Computed values

- Co<sub>2</sub>CaO<sub>4</sub> (Pnma): strained cells' levels (r2SCAN, without spin-orbit coupling) conduction-band deformation potential 3.0 eV
- AgCdAlTe3 (I-42d), temperature: 600, bands: hse06, carriers: electrons, doping: 19: strained cells' levels (r2SCAN, without spin-orbit coupling) conduction-band deformation potential 5.7 eV
- Ga<sub>2</sub>Sr<sub>3</sub>O<sub>6</sub> (I4/mmm): strained cells' levels (r2SCAN, without spin-orbit coupling) conduction-band deformation potential 4.1 eV
- ZnNa<sub>2</sub>S<sub>2</sub> (Ibam): strained cells' levels (r2SCAN, without spin-orbit coupling) conduction-band deformation potential 3.1 eV
- InS (P6<sub>3</sub>/mmc): strained cells' levels (r2SCAN, without spin-orbit coupling) conduction-band deformation potential 3.5 eV
- chalcostibite CuSbS<sub>2</sub>: strained cells' levels (r2SCAN, without spin-orbit coupling) conduction-band deformation potential 3.4 eV
- HgMgSeS (P3m1), temperature: 900, bands: hse06, carriers: electrons, doping: 19: strained cells' levels (r2SCAN, without spin-orbit coupling) conduction-band deformation potential 3.4 eV
- Al<sub>2</sub>Ge<sub>2</sub>O<sub>7</sub> (C2/c): strained cells' levels (r2SCAN, without spin-orbit coupling) conduction-band deformation potential 4.6 eV
- HgMg<sub>2</sub>S<sub>3</sub> (Fdd2): strained cells' levels (r2SCAN, without spin-orbit coupling) conduction-band deformation potential 2.9 eV
- GaScTe<sub>3</sub> (Cmc2<sub>1</sub>): strained cells' levels (r2SCAN, without spin-orbit coupling) conduction-band deformation potential 1.4 eV
- Be<sub>2</sub>ZnS<sub>3</sub> (Fdd2): strained cells' levels (r2SCAN, without spin-orbit coupling) conduction-band deformation potential 2.5 eV
- CaMg5O6 (C2/m), temperature: 900, bands: hse06, carriers: electrons, doping: 19: strained cells' levels (r2SCAN, without spin-orbit coupling) conduction-band deformation potential 7.0 eV
- BaCu2GeS4 (P3121): strained cells' levels (r2SCAN, without spin-orbit coupling) conduction-band deformation potential 4.9 eV
- AgCuIn10S16 (P-4m2): strained cells' levels (r2SCAN, without spin-orbit coupling) conduction-band deformation potential 5.7 eV
- Cu<sub>2</sub>S (P4<sub>3</sub>2<sub>1</sub>2): strained cells' levels (r2SCAN, without spin-orbit coupling) conduction-band deformation potential 5.8 eV
- Bi<sub>2</sub>Se<sub>2</sub>S (R-3m): strained cells' levels (r2SCAN, without spin-orbit coupling) conduction-band deformation potential 4.5 eV